formula	theory	remark	result
individual H atom on an uncovered TiN(100) substrate	r2SCAN+rVV10	-	closest Ti separation at the energetically most favourable adsorption site 1.76 Å; height above the topmost atom of the clean surface at the most stable adsorption site 1.84 Å; QTAIM (Bader) charge at the minimum-energy site -0.53 e; magnitude of the adatom's Hirshfeld magnetic moment (spin only) at the lowest-energy site 0.00 μB
a single Ru adatom on Ti(0001)	DFT (PBEsol)	the program warned about an electronic state	closest Ti separation at the energetically most favourable adsorption site 2.32 Å; height above the topmost atom of the clean surface at the most stable adsorption site 1.53 Å; magnitude of the adatom's Hirshfeld magnetic moment (spin only) at the lowest-energy site 0.00 μB